First-principles data

5-layer stack of BN in Ab Bc Ca Ac Ca stacking, registry given bottom first, anions in caps / optB86b-vdW (remark: not checked against measurements) / difference in mean electrostatic potential at the atomic sites (layer 2 minus layer 1, counted from the bottom): 163.1 mV / difference in mean electrostatic potential at the atomic sites (layer 3 minus layer 2, counted from the bottom): 145.3 mV / difference in mean electrostatic potential at the atomic sites (layer 4 minus layer 3, counted from the bottom): 3.7 mV / difference in mean electrostatic potential at the atomic sites (layer 5 minus layer 4, counted from the bottom): -23.8 mV
one Sn atom on free-standing pristine monolayer GaSe / r2SCAN+rVV10 (remark: this method missed its lab check; may not be converged) / E_TS (through-sheet penetration, free atom = 0): 0.52 eV / energy of the penetration transition state referenced to bulk Sn: 3.91 eV
initially bare rutile SnO2(110), after adsorbing 2.3 HCl per nm², removal of one surface atom as H2O(g), 1.29 nm² cell / RPBE//r2SCAN+rVV10 (remark: not checked against measurements; an upper bound; sensitive to the slab's thickness) / ΔE_removal at the most favorable site found, with any ligands drawn from the surface: 2.71 eV
the reaction SiCH3* → CH3* + Si* on Ni(111) / RPBE//rev-vdW-DF2 / forward barrier E_a,fwd, referenced to the adsorbed reactant: 1.63 eV
(111) surface of cubic bixbyite In2O3, initially clean, following adsorption of 3.4 HCl nm⁻², removal of one surface atom as H2O(g), in-plane supercell area: 1.78 nm2 / RPBE//r2SCAN+rVV10 (remark: not checked against measurements; an upper bound) / ΔE_removal at the most favorable site found, with any ligands drawn from the surface: 0.20 eV
bare (110) face of RuAl, Cl atom (bonded to Al and 2 Ru of the surface) of reacted WOCl4 (split into Cl3OW (on Al and Ru) and Cl (on Al and Ru)), adsorbate coverage of 1.00 per nm² / PBEsol ΔSCF on r2SCAN+rVV10 geometries (remark: not checked against measurements; other products may be lower) / chemical shift of the chlorine 2p3/2 binding energy relative to chlorine bonded to tungsten in WOCl4 vapour, corrected by adding the work function of the adsorbate-free surface: -2.46 eV
dried amorphous SiO2, with strained, exposed Si and 1.4 free OH per nm², C atom (bonded to 3 H and S) of intact adsorbed MeSO3H, coverage 0.69 per nm² / HSE06 ΔSCF on r2SCAN+rVV10 geometries (remark: its lab check passed, but had no case like this; one small patch, and a learned potential made the glass; the surface is metastable, as it has a lower form; at best metastable, as a reacted form is lower) / BE(C 1s) relative to E_vac of the surface prior to adsorption (single-line experimental calibration): 292.32 eV
non-crystalline HfO2 with 6.7 surface OH groups per square nanometer, methoxo(methyl)bis(methylcyclopentadienyl)hafnium adsorbed on a full inhibitor layer of bis(dimethylamino)dimethylsilane (bound by SiMe2(NMe2)2 + H* → SiC4H12N* + C2H7N; 1.7 per nm²), 1.19 nm² periodic slab model / HSE06-D3(BJ)//r2SCAN+rVV10 (remark: not checked against measurements; one patch of a glass that a learned potential made) / adsorption energy of the intact molecule, negative when bound: -0.84 eV
gas-phase reaction MoCl5 + Si(OH)(CH3)(OSiH3)2 → Mo(OSi(CH3)(OSiH3)2)Cl4 + HCl, second reactant: a molecular model of a silanol beside a methyl; surface modeled: a low-k organosilicate / PBE0-D3(BJ)//ωB97X-D3(BJ) (remark: not checked against measurements) / reaction enthalpy ΔH_r (298 K): -52.6 kJ mol⁻¹
Al2 supported on 4H-SiC(0001) with one H bonded to every surface Si atom, no chemical reaction with the support / HSE06+D3(BJ)//r2SCAN+rVV10 (remark: the same calculation in r2SCAN+rVV10 missed its lab check) / energy of the heaped or upright form less the flat-lying form: 0.48 eV
the gas-phase dissociation InMe(SiMe3) → InMe + SiMe3 / CCSD(T)//ωB97X-D3(BJ) (remark: not checked against measurements) / BDE(0 K): 1.04 eV
gaseous WF3Cl3, name: trichlorotrifluorotungsten / ωB97X-D3(BJ) / Hirshfeld charge q(W): 0.76 e / Hirshfeld net atomic charge on each fluorine: -0.16 e / Hirshfeld net atomic charge on each chlorine: -0.09 e
AbbA BcA stacking configuration of the parallel PtS2-on-GaS bilayer, stacking written from the bottom layer up, anion sites capitalized, lattice mismatch fully accommodated by strain / HSE06 on r2SCAN+rVV10 geometries (remark: not checked against measurements) / computed band gap: 2.24 eV
self-trapped holes (a peroxide at charge +2) in amorphous In-Ga-Zn oxide (In:Ga:Zn = 4:2:3), on atoms within a few Å of an O site at the top of the valence band, originally bonded to Zn at 1.90 Å, In at 2.04 Å, In at 2.17 Å / HISS (remark: a learned potential made the glass; not checked against measurements, and a related check on crystals missed; a single hole may be bound too weakly; one site in one model) / correlation energy U including structural relaxation: -0.87 eV
thermal ALD of Mo3Si on Si-terminated Mo3Si(110) from Mo((CH3)3CN)2(N(CH3)2)2, then SiH2I2, doses: 10 Pa for 2 s then 100 Pa for 10 s, with 5 s purges / a mean-field microkinetic model on r2SCAN+rVV10//rev-vdW-DF2 (worse than guessing on published processes) (remark: this model missed its lab check; growth from the precursor alone may be false; the model has no sink for the precursor's carbon, so any that stays limits growth; some by-products' volatility is assumed; saturation is unsure, as dense layers rebuild the surface; no growth of Mo3Si, with solid Si3N4 favoured; that may be false, as this functional puts deposition too far uphill) / net growth per cycle of molybdenum at a deposition temperature of 200 °C: 0.00 atoms/nm² / net growth per cycle of silicon at a deposition temperature of 200 °C: 0.00 atoms/nm²
decomposition of adsorbed CH2C(O)CHCC to adsorbed CCCHCO and adsorbed CH2 on the Ru(10-11) surface / harmonic transition-state theory on optB88-vdW//rev-vdW-DF2 (remark: the same calculation in rev-vdW-DF2 missed its lab check on barriers) / log10 k_fwd (s⁻¹) at 200 °C: 2.9 / log10 k_fwd (s⁻¹) at 300 °C: 4.7 / log10 k_fwd (s⁻¹) at 400 °C: 6.0 / lg(k_rev/s⁻¹) at 300 °C, site-normalised, unit coverages: 4.9